Q: What does r²SCAN give for a self-localized electron in Cu2MgSiSeS3 (No. 8) (remark: no self-trapped carrier was found)?
A: The EST is 0.00 eV.

Task: estimate the r2SCAN+rVV10 result for a self-localized electron in anti-CdCl2-type Cs2O (remark: no self-trapped carrier was found).
Answer: EST 0.00 eV

Task: estimate the r²SCAN result for a self-localized hole in NaErS2 (No. 166) (remark: no self-trapped carrier was found).
Answer: EST 0.00 eV

Q: What does r²SCAN give for a self-localized electron in AgGaSiS4 (No. 82)?
A: The EST is 0.01 eV, the energy level below the conduction band minimum is 0.70 eV, the distortion energy E_dist is 0.69 eV and the hopping barrier is 0.01 eV.

Q: What does r2SCAN+rVV10 give for a self-localized hole in CdAlSbTe (No. 160) (remark: no self-trapped carrier was found)?
A: The EST is 0.00 eV.

Task: estimate the r²SCAN result for a self-trapped electron in GaAl7N8 (Cm) (remark: no self-trapped carrier was found).
Answer: EST 0.00 eV

Task: estimate the r²SCAN result for a self-trapped electron in BaPt2P3 (P21/c) (remark: no self-trapped carrier was found).
Answer: EST 0.00 eV

Task: estimate the r²SCAN result for a self-localized electron in kesterite Cu2ZnGeS4 (remark: no self-trapped carrier was found).
Answer: EST 0.00 eV